Computed values

Neutral interstitial oxygen (O_i) in CuCr2S4 (No. 141) (28-atom cell) was studied in DFT-HSE06, where its total spin magnetic moment of the cell equals 20.19 μB and its highest spin moment of any atom equals 2.746 μB.

Within PBEsol+D3(BJ), tin on the aluminum site (Sn_Al) (site 2 of 3) in ordered Al1.5Ga0.5O3 (No. 146) (16.7% Sn) (remark: doubtful) is found to have a total spin magnetic moment of the cell of 0.440 μB and a highest spin moment of any atom of 0.126 μB.

Within DFT (LDA), aluminum on the germanium site (Al_Ge) in GeSiN2O (No. 9) (16.7% Al) is found to have a total spin magnetic moment of the cell of 0.964 μB and a highest spin moment of any atom of 0.122 μB.

Within DFT (LDA), a neutral missing nitrogen atom (v_N) (next to 2 B) in GaAlB2N4 (No. 38) (32-atom cell) is found to have a total spin magnetic moment of the cell of 0.962 μB and a highest spin moment of any atom of 0.059 μB.

Within DFT-r2SCAN, a neutral H vacancy (site 1 of 2) in H4NF (P63mc) (36-atom cell) is found to have a total spin magnetic moment of the cell of 1 μB.

Within DFT (LDA), a neutral missing manganese atom (v_Mn) in Mg3MnTe4 (No. 115) (32-atom cell) is found to have a total spin magnetic moment of the cell of 3 μB and a highest spin moment of any atom of 4.408 μB.

Tin on the manganese site (Sn_Mn) in InMnO3 (No. 194) (25% Sn) was studied in DFT (LDA) (remark: not the ground state), where its total spin magnetic moment of the cell equals 11.44 μB and its highest spin moment of any atom equals 3.483 μB.

A neutral missing zirconium atom (v_Zr) in Zr2GeSiO8 (No. 115) (24-atom cell) was studied in DFT-PBEsol, where its total spin magnetic moment of the cell equals 4 μB.

A neutral missing selenium atom (v_Se) in a sheet of HfSSe (36-atom cell) was studied in DFT-PBE (remark: doubtful), where its total spin magnetic moment of the cell equals 0.484 μB and its highest spin moment of any atom equals 0.039 μB.

Within HSEsol, bismuth on the magnesium site (Bi_Mg) in ordered Mg0.5Cd0.5Te (No. 156) (1 in 9) (remark: doubtful) is found to have a total spin magnetic moment of the cell of 0.999 μB.

Lead on the gallium site (Pb_Ga) in AgGaTe2 (No. 122) (1 in 8) was studied in DFT-HSE06 (remark: doubtful), where its total spin magnetic moment of the cell equals 1 μB.

Bismuth on the lead site (Bi_Pb) in Pb2ZrTiO6 (No. 107) (25% Bi) was studied in DFT-PBE (remark: doubtful), where its total spin magnetic moment of the cell equals 0.482 μB and its highest spin moment of any atom equals 0.354 μB.

A neutral Zr vacancy in cubic BaZrO3 (Pm-3m) (40-atom cell) was studied in LAK (remark: doubtful: the moment doesn't fit the electron count, so bands are partly filled on this k-mesh), where its total spin magnetic moment of the cell equals 3.331 μB and its highest spin moment of any atom equals 0.437 μB.

N substituting for O in rutile HfO2 (P42/mnm) (1 in 16) was studied in DFT-PBEsol, where its total spin magnetic moment of the cell equals 1 μB.

Sulfur on the nitrogen site (S_N) (site 2 of 2) in BN (No. 187) (1 in 18) was studied in DFT (LDA), where its total spin magnetic moment of the cell equals 0.981 μB and its highest spin moment of any atom equals 0.059 μB.

Arsenic on the selenium site (As_Se) in Cd2Zn2SeTe3 (No. 160) (1 in 4) was studied in DFT-PBE (remark: doubtful), where its total spin magnetic moment of the cell equals 0.284 μB and its highest spin moment of any atom equals 0.032 μB.